Calculated properties

Q: What does HSE06 on r2SCAN geometries give for an O atom (bonded to 2 In, 1 Ga and 1 Zn at 1.90 to 2.40 Å) in amorphous In-Ga-Zn oxide (In:Ga:Zn = 2:3:1) (defect-free, quenched sample 8) (remark: such values missed their lab check; a learned potential made the glass)?
A: The quadrupole coupling C_Q of ¹⁷O is 3.98 MHz.

Task: estimate the r2SCAN ΔSCF on r2SCAN+rVV10 geometries result for a Ga atom (in C2H6GaO; bonded to O and C, and to 2 O of the surface) of the adsorbed product of the step O-GaEt2* + H2O → O-GaEt(OH)* + C2H6 (earlier: GaEt3 binds at O-H and loses Et as C2H6) on rutile SnO2(110) bearing terminal and bridging OH at 4.7 and 4.7 nm⁻² respectively (adsorption density 0.78 nm⁻²) (remark: not checked against measurements; the product may have lower forms).
Answer: core-level Ga 2p3/2 binding-energy shift (relative to Ga bonded to 3 C in gaseous GaEt3) -0.06 eV, initial-state part of the Ga 2p3/2 shift (relative to Ga bonded to 3 C in gaseous GaEt3) 0.52 eV and final-state (screening) part of the Ga 2p3/2 shift (relative to Ga bonded to 3 C in gaseous GaEt3) -0.58 eV

Task: estimate the HSE06 hybrid DFT result for the carbon–vacancy pair in diamond-cubic germanium (lowest formation energy configuration for each q) (remark: the spin is unsure).
Answer: transition level above the valence band top at a hydrostatic volume change of -1.5% (0/-1) 0.172 eV, transition level above the valence band top at a hydrostatic volume change of +1.5% (0/-1) 0.168 eV, transition level above the valence band top at -2% biaxial strain in the (001) plane in the most favourable orientation (0/-1) 0.204 eV, transition level above the valence band top at +2% biaxial strain in the (001) plane in the most favourable orientation (0/-1) 0.047 eV, transition level above the valence band top at -1% strain under uniaxial stress along [110] in the most favourable orientation (0/-1) 0.187 eV and transition level above the valence band top at +1% strain under uniaxial stress along [110] in the most favourable orientation (0/-1) 0.150 eV

Task: estimate the r2SCAN-D4//ωB97X-D3(BJ) result for the gas-phase reaction Pt(CH3)2(CO)2 + N2H4 → Pt(NH2NH)(CH3)(CO)2 + CH4 (remark: the same calculation in ωB97M-V missed its lab check on transition metals' reaction enthalpies).
Answer: reaction enthalpy at 298 K -36.0 kJ/mol